{"formula": "UBiSb", "sg": "P4/nmm", "xc": "r2SCAN+rVV10", "mean Bader basin volume (U) [Å³]": 23.5, "mean Bader basin volume (Bi) [Å³]": 29.4, "mean Bader basin volume (Sb) [Å³]": 34.6}
{"formula": "HfVMn4", "sg": "R3m", "xc": "r²SCAN", "mean Bader charge (Hf) [e]": 1.27, "mean Bader charge (V) [e]": 0.63, "mean Bader charge (Mn) [e]": -0.48}
{"formula": "Y₃Ni₄Ga₄", "sg": "Immm", "xc": "r²SCAN", "resistivity times mean free path along worst axis [×10⁻¹⁶ Ω m²]": 20.4}
{"formula": "KAgLa₂Br₈", "sg": "P2/m", "xc": "HSE06", "computed band gap [eV]": 3.80}
{"formula": "NaYCl₄", "sg": "P2/c", "xc": "r2SCAN+rVV10 shifted to the HSE06 gap", "refractive index at 589 nm (at 38° from a)": 1.71, "refractive index at 589 nm (along b)": 1.73, "refractive index at 589 nm (at 39° from c)": 1.74}
{"formula": "In₃VF₆", "sg": "Pnnm", "xc": "r2SCAN+U", "effective density of valence states at 300 K [per cm³]": 3e+19, "distance to the next valence band of its spin [eV]": 0.00, "distance to the valence top of the other spin [eV]": 0.02}
{"formula": "SrEuAg₂Te₂F₂", "sg": "P4mm", "xc": "r²SCAN", "electrons per atom (filled shells, Ag 4d)": 9.8, "band centre from the valence band top (filled shells, Ag 4d) [eV]": -5.37, "electrons per atom (filled shells, Eu 5d)": 0.9, "band centre from the valence band top (filled shells, Eu 5d) [eV]": -5.12, "electrons per atom (filled shells, Eu 4f)": 7.0, "band centre from the valence band top (filled shells, Eu 4f) [eV]": -0.10}
{"formula": "ordered BaBr₁.₅Cl₀.₅", "sg": "P4̄m2", "xc": "r2SCAN+rVV10", "electron density of states mass [m_e]": 1.7, "effective density of conduction states at 300 K [per cm³]": 5.7e+19, "distance to the next conduction band [eV]": 0.00, "hole mass [m_e]": 1.3, "hole density of states mass [m_e]": 4.7, "effective density of valence states at 300 K [per cm³]": 2.6e+20}